The (001) surface plane of Al5Fe [Pmma, orthorhombic] (13.9 Å thick layer) was studied in hybrid DFT (HSE06), where its calculated band-gap energy equals 0.0 eV.